Computed values

Calculations on Sn4S3Se (Amm2) (at 3 GPa) with r2SCAN+rVV10 yield a largest Se–ligand distance in the first coordination shell of 2.921 angstrom and a change in cell volume of -6.354 %.
Calculations on ZrSn$_2$PtSe$_8$ (P2/m) (at 3 GPa) with HSE06+D3 yield a largest Se–ligand distance in the first coordination shell of 2.689 angstrom and a change in cell volume of -9.492 %.
With r2SCAN, we obtain for Hf$_5$ZrSe$_8$ (P1) (-1% uniaxial strain along [001]) a largest Se–ligand distance in the first coordination shell of 2.929 angstrom and a mean lateral strain ε$_{lat}$ of 0.342 %.
With HSE06, we obtain for Mg$_2$Pb$_3$S$_3$Se$_2$ (Imm2) a largest Se–ligand distance in the first coordination shell of 2.987 angstrom.
With HSE06, we obtain for Cu$_2$MnSiS$_3$Se (Cm) (at 2.5 GPa) a largest Se–ligand distance in the first coordination shell of 2.538 angstrom and a change in cell volume of -3.173 %.
With r2SCAN, we obtain for La$_4$PtSe$_3$ (Cmmm) (-1% uniaxial strain along [010]) a largest Se–ligand distance in the first coordination shell of 3.152 angstrom and a mean lateral strain ε$_{lat}$ of 0.213 %.
With r2SCAN+rVV10, we obtain for Mg2Ge2Se3Te3 (Cm) (-1% biaxial strain in the (001) plane) a largest Se–ligand distance in the first coordination shell of 3.427 angstrom and a relative change in the (001) interplanar spacing of 1.589 %.
Calculations on TaMnSe$_5$ (P2$_1$/m) (+0.75% uniaxial strain along [010]) with rVV10 (remark: not the ground state) yield a largest Se–ligand distance in the first coordination shell of 2.811 angstrom and a mean lateral strain ε$_{lat}$ of -0.173 %.
Calculations on ZrPtSe$_3$Te (Cm) (at 1.5 GPa) with r2SCAN+D3(BJ) yield a largest Se–ligand distance in the first coordination shell of 2.782 angstrom and a change in cell volume of -4.477 %.
With r2SCAN+D3(BJ), we obtain for VW$_3$Se$_8$ (Pmm2) a largest Se–ligand distance in the first coordination shell of 2.532 angstrom.
Calculations on Hf$_2$TiSe$_6$ (C2/m) (-1% uniaxial strain along [010]) with HSE06+D3 yield a largest Se–ligand distance in the first coordination shell of 2.671 angstrom and a mean lateral strain ε$_{lat}$ of 0.133 %.
Calculations on LaAlTeSe (Pm) (-0.75% uniaxial strain along [010]) with HSE06 yield a largest Se–ligand distance in the first coordination shell of 2.585 angstrom and a mean lateral strain ε$_{lat}$ of 0.235 %.